Al₃As₂Sb (Imm2, #44) by PBEsol (remark: without LO-TO splitting) => ω_max(Γ) 350 cm^-1
Ir₃RhO₈ (Cmmm, #65), biaxially strained by +2% in the (001) plane, cell otherwise fixed by LDA => DOS within ~0.4 eV of E_F 0.495 states/eV per atom, mean in-plane stress (negative in compression) 11.43 GPa
ordered Mg₀.₅Zn₀.₅O (P4̄m2, #115) by PBE => lowest zone-centre optic mode frequency (negative when imaginary) 181.3 cm^-1, direction-averaged optical dielectric constant 3.770
SnKI₂Br (Amm2, #38) by PBEsol => calculated energy gap 0.4 eV
Ga3AlP4 (Cm) by PBE => a-axis lattice constant 14.45 angstrom, length of lattice vector b 3.887 angstrom, cell length c 6.727 angstrom, calculated density 3.574 g/cm³, mean NN distance 2.382 angstrom, conventional-cell β 117.7 degrees
OsIrSe4 (P2/m), at 3 GPa by rVV10 => a-axis lattice constant 5.170 angstrom, length of lattice vector b 3.658 angstrom, cell length c 6.438 angstrom, calculated density 9.524 g/cm³, mean NN distance 2.519 angstrom, minimum first-shell distance around Os 2.512 angstrom
NbLaBa₂O₆ (C2/m, #12), (010) biaxial strain, ε = +1.5% by PET-OMat-S (machine-learned potential) => strain energy 4.689 meV/atom, mean in-plane stress (negative in compression) 2.916 GPa
TlZr (P4/nmm, #129) by r2SCAN => ΔH_f 0.0 eV/atom
ordered In₀.₅Al₀.₅P (P4̄m2, #115), -3% [001] uniaxial strain by GFN1-xTB (tight binding) (remark: without LO-TO splitting) => ω_max(Γ) 373 cm^-1
B2 CoSi by PET-OMat-S (machine-learned potential) => ΔH_f -0.4 eV/atom [experiment: CoSi (cubic, P213): formation enthalpy = -100.5 kJ/mol]
FeB (Pnma, #62) by MS2 => magnetic moment 0.6 μB per atom [experiment: saturation moment per atom = 0.56 μB (extrapolated to 0 K)]
BeZrSi (P6₃/mmc, #194), (101̄0) biaxial strain, ε = -0.75% by PBEsol => volume per atom 14 Å^3/atom
Al₃Ru₂Ta₃ (Pmm2, #25) by revTPSS => DOS within ~0.2 eV of E_F 0.546 states/eV per atom
ordered Ge₀.₇₅Sn₀.₂₅ (R3m, #160), -3% [112̄0] uniaxial strain by PBE => DOS within ~0.2 eV of E_F 0.075 states/eV per atom, strain energy 6.758 meV/atom, uniaxial stress (tension positive) -2.662 GPa
CdSiBi₂ (P3m1, #156) by PBE => ⟨v_F⟩ 4.226 10⁵ m/s
Zr3CN2 (Immm) by PBE => calculated density 6.969 g/cm³, mean NN distance 2.308 angstrom, a-axis lattice constant 3.280 angstrom, length of lattice vector b 4.627 angstrom, cell length c 9.851 angstrom, mean bond length between the Zr site and its 6 nearest neighbours 2.318 angstrom